Computed values

1. CsRbBr2F2 in I4mm: HSE06 lowest optical phonon at the zone centre (negative if imaginary) 39.39 cm⁻¹
2. ZrPt5Sb in P4/mmm: HSE06 lowest optical phonon at the zone centre (negative if imaginary) 80.80 cm⁻¹
3. SrGeS2 in R-3m: r2SCAN lowest optical phonon at the zone centre (negative if imaginary) -74.64 cm⁻¹
4. NbZrCGe in P-6m2: MACE-MPA-0 (machine-learned potential) lowest optical phonon at the zone centre (negative if imaginary) 75.93 cm⁻¹
5. Sr2PtAl in R3m: HISS lowest optical phonon at the zone centre (negative if imaginary) 69.01 cm⁻¹
6. Mg6AlIn in P4/mmm: PBEsol lowest optical phonon at the zone centre (negative if imaginary) 88.46 cm⁻¹
7. Ba5Se4Te in Immm: PET-OMat-S (machine-learned potential) lowest optical phonon at the zone centre (negative if imaginary) 44.76 cm⁻¹, mean lattice thermal conductivity at 300 K 3.015 W/(m K), mean lattice thermal conductivity at 300 K with a single isotope of each element 3.045 W/(m K)
8. rhombohedral barium bismuth oxide, +1.6% uniaxial strain along [0001], other dimensions held: PBEsol lowest optical phonon at the zone centre (negative if imaginary) -46.67 cm⁻¹
9. LuMo2Si2 in I4/mmm: HSEsol lowest optical phonon at the zone centre (negative if imaginary) -173.0 cm⁻¹
10. ZrNbMoP3 in R3, on the lattice of TaNbMoP3: HSE06 lowest optical phonon at the zone centre (negative if imaginary) 199.1 cm⁻¹
11. V10InGa in C2/m, +1% biaxial strain in the (100) plane: PBEsol lowest optical phonon at the zone centre (negative if imaginary) 68.43 cm⁻¹
12. TaV3C4 in Pm-3m: r2SCAN lowest optical phonon at the zone centre (negative if imaginary) 189.6 cm⁻¹
13. MgZn3SSe3 in Cm: HSE06 lowest optical phonon at the zone centre (negative if imaginary) 59.00 cm⁻¹
14. 2H-YCuO2 in P63/mmc, +1.6% uniaxial strain along [0001], other dimensions held: r2SCAN lowest optical phonon at the zone centre (negative if imaginary) 44.80 cm⁻¹, mean electronic relative permittivity 4.597, long-wavelength refractive index (mean over directions) 2.144, birefringence (extraordinary less ordinary index) -0.141
15. Ba2LaBiO6 in C2/m: HSE12 lowest optical phonon at the zone centre (negative if imaginary) 55.27 cm⁻¹
16. ScZr2N3 in P-3m1, on the lattice of YZr2N3: PBEsol lowest optical phonon at the zone centre (negative if imaginary) 124.8 cm⁻¹